HSE06 predicts that Na2LaReN4 [Pmn21] has a calculated VBM–CBM gap of 3.56 eV.

HSE06 gives La2Ir3CuGe4 [P-4m2] a calculated VBM–CBM gap of 0.00 eV.

HSE06 predicts that Ra2LuSbO6 [Fm-3m] has a calculated VBM–CBM gap of 5.00 eV.

HSE06 gives C15H12ClFN2O5 [P-1] a calculated VBM–CBM gap of 3.09 eV.

Measurements on Cs3Sb (phase not stated) find a band gap of 1.6 eV (direct). HSE06 gives cesium antimonide (Cs3Sb) [P63/mmc] a calculated VBM–CBM gap of 0.60 eV.

HSE06 predicts that MgCo2Mn4O12 [C2] has a calculated VBM–CBM gap of 3.24 eV.

HSE06 predicts that Cs3SmU2S6 [C2/m] (remark: 4f levels left out) has a calculated VBM–CBM gap of 0.36 eV.

HSE06 predicts that Rb2Hg3ZnF12 [R-3m] has a calculated VBM–CBM gap of 0.00 eV.